When Sn–O bond cleavage in Sn(OH)3-OSn(OH)3 (a cluster model of SnO2) by HF2⁻ in aqueous solution (with 2 extra explicit water molecules and 1 M etchant, route where the new group first attaches to the metal) is calculated with ωB97M-V/SMD//B3LYP-D4 (remark: this method missed its lab check; the change with temperature is unreliable; the metal has fewer neighbors than in many solids, so may react far more easily than its film; the metal may hold too few waters; ωB97M-V's barriers on metals are below measured ones; forms with a further bridge, which can be much lower, were left out), the Gibbs energy barrier at 80 °C (largest rise from the reactants or any minimum reached first) is 53.3 kJ/mol and the log10 of the Eyring rate per bond in s⁻¹ (80 °C, 1 mol/L of etchant) is 5.0.
We ran r2SCAN-D4//ωB97X-D3(BJ) on the gas-phase oxidative addition TaHCp2 + N2H4 → TaH(NH2)2Cp2 (remark: the same calculation in ωB97M-V missed its lab check on transition metals' reaction enthalpies; strong spin-orbit coupling is left out) and found that its reaction enthalpy at 298 K is -265.6 kJ/mol.
When SF6 adsorbed on bare GaAs(110) (coverage 0.74 per nm², intact) is calculated with RPBE-D3//r2SCAN+rVV10 (remark: the same calculation in r2SCAN+rVV10 missed its lab check; at best metastable, as a reacted form is lower in r2SCAN+rVV10), the adsorption energy (negative if bound) is -0.19 eV.
When the reaction N-Ta(NMe2)4* + NH3 + NH3 → N-Ta(NH2)(NMe2)3* + HNMe2 + NH3 (co-reactant's ligand exchange; following N-H* + Ta(NMe2)5 → N-Ta(NMe2)4* + HNMe2; the grafted Ta is bonded to one NH of the surface) on β-Si3N4(0001) (NH2: 6.0/nm², NH: 6.0/nm²) (1.50 nm² surface cell) is calculated with r2SCAN+rVV10, the change in the cell's outward dipole (after the step, with any gaseous product gone, from the surface before the step) is 0.02 e Å.
When a C atom (bonded to H, 2 C and Pt; one of 3 alike) of intact adsorbed Pt(MeCp)Me3 on bare, unpassivated amorphous InGaZnO4 (surface coverage 0.86 nm⁻²) is calculated with HSE06 ΔSCF on r2SCAN+rVV10 geometries (remark: not checked against measurements; one small patch, and a learned potential made the glass), the core-level C 1s binding-energy shift (relative to C bonded to H, 2 C and Pt in gaseous Pt(MeCp)Me3, a mean over 3 such atoms) is 0.74 eV.
We ran HSE06-D3(BJ)//r2SCAN+rVV10 on a neutral As atom on Si's site in H-covered 3C-SiC(001)-2×1 (1.52 nm² cell) (remark: r2SCAN+rVV10 missed its lab check; a carrier lies partly on the slab's underside; its electronic state is in doubt) and found that its segregation energy from the ninth atomic layer to the top atomic layer (negative if favourable) is -0.80 eV, its segregation energy from the ninth atomic layer to the third atomic layer (between the dimer rows) (negative if favourable) is -0.03 eV, its segregation energy from the ninth atomic layer to the third atomic layer (under a dimer row) (negative if favourable) is 0.10 eV and its segregation energy from the ninth atomic layer to the top atomic layer, with that site's H gone to the gas as ½ H2 (negative if favourable) is -2.50 eV.
When Fe on Ga's site with added H near the interface of Si3N4 on the polar faces of GaN (interface 1 (Si3N4 on Ga-polar GaN(0001)), 3.2 Å into the GaN) is calculated with hybrid DFT (HSE06) (remark: one site in one model; its depth differs with its charge; not checked against measurements), the passivation reaction energy (negative if exothermic) exchanging atoms with H2 molecules (Fermi level at mid-gap of GaN) is -0.19 eV.
When the gas-phase oxidative addition of H2S to RhH(CO)3 to form RhH2(SH)(CO)3 is calculated with ωB97X-D3(BJ) (remark: the path may end in a higher isomer of the product), the S-H distance (broken bond, in the product) is 4.02 Å, the S-H Mayer bond order (broken bond, in the product) is 0.07, the Rh-S distance (new bond in the product) is 2.44 Å, the Rh-S Mayer bond order (new bond in the product) is 0.89, the Rh-H distance (new bond in the product) is 1.58 Å and the Rh-H Mayer bond order (new bond in the product) is 0.84.
We ran RPBE//r2SCAN+rVV10 on the reaction Sr* + en(g) → Sr(en)* (en = ethylenediamine) at a top Sr atom (originally bonded to 7 F) on SrF2(111) (1.29 nm² cell) (remark: not checked against measurements) and found that its reaction energy of the ligand's uptake is -0.16 eV.
When polar orthorhombic (Pca21) HfO2 with Y on 6.25% of the cation sites and compensating vacancies on 1.56% of the O sites ((111) film at +2% biaxial strain, one quasi-random Hf30Y2O63 cell, uniform polarization reversal through the tetragonal structure) is calculated with r2SCAN+rVV10 (remark: the tetragonal structure is distorted), the mean travel of the anions relative to the cations is 0.492 Å and the effective charge of an anion over its travel is -1.93 e.
We ran hybrid DFT (HSE06) on V_O with 2 N substituting for 2 adjacent O, near the amorphous HfO2/amorphous SiO2 interface (a-HfO2 side of interface 1, d = 0.3 Å) (remark: one site in one model; involves a charge at which two N have bonded as N2 or its anion; the defect moves or rebonds away from this site) and found that its net spin moment (charge state +4) is 2 μB and its largest Hirshfeld spin of one atom, on N (charge state +4) is 1.24 μB.
When Pt at the In position in Al7InN8 [No. 8] (ordered alloy, chemical potentials referenced to the elemental phases) is calculated with r2SCAN with HSE06 band edges (remark: not checked against measurements), the formation energy with Fermi level in mid gap is 4.05 eV and the most stable charge with Fermi level in mid gap is 0.00 e.
When the etch step (*O)3Si(OCH3) + HF(g) → (*O)3SiF + CH3OH(g) (HF replacing OCH3) on α-cristobalite SiO2(101) with 4.9 OCH3 per nm² (1.63 nm² cell) is calculated with HSE06-D3(BJ)//r2SCAN+rVV10 (remark: not checked against measurements), the adsorption energy before reaction (negative if bound) is -0.45 eV, the reaction energy (from the separated reactants to the separated products) is -0.25 eV, the reaction energy (from the separated reactants to the adsorbed products, before desorption) is -0.62 eV and the desorption energy of the gaseous product is 0.37 eV.
We ran LDA on r2SCAN+rVV10 geometries on a shorted capacitor of polar (Pca21) Hf0.5Zr0.5O2 (001) between W(110) electrodes (8 cation planes thick, ordered alloy, bcc W strained to fit the film, abrupt single-domain model, polarization counted from cubic fluorite, with W in place of all the outermost cations and 1 O added for each outermost cation at its top interface) (remark: not checked against measurements; such voltages were far off in lab checks, mostly with the wrong sign) and found that its built-in voltage (top electron barrier minus bottom, at zero displacement field) is 0.25 V.
When an O atom (bonded to 2 In and 1 Ga; 3.26 Å from the defect) at an O vacancy holding one H (charge +1; as H on metal; the missing O was bonded to 3 In; nearest metals In at 2.0 Å, In at 2.5 Å, In at 3.2 Å, In at 3.3 Å and Ga at 3.5 Å) in amorphous In-Ga-Zn oxide (In:Ga:Zn = 3:2:1) is calculated with HSE06 on r2SCAN geometries (remark: such values missed their lab check; a learned potential made the glass; the sign means little, as η is near 1), the quadrupole coupling C_Q of ¹⁷O is 5.33 MHz.
When Mo(CO)2* dissociation into Mo(CO)* and CO* on C-precovered Mo(110) (11.6 C/nm²) (1.12 nm² surface supercell) is calculated with rev-vdW-DF2 (remark: the layer has a lower arrangement that the search missed; the surface itself rearranges; counts from the reactant's rearranged layer; the search may have missed a lower arrangement of the layer; may include a further rebuilding of the surface), the Mo-C distance in the transition state (breaking bond) is 2.59 Å, the magnitude of the transition state's imaginary frequency (rigid slab) is 28 cm-1, the net Bader charge on the adsorbate in the transition state is -0.84 e and the zero-point correction to the forward barrier is -0.03 eV.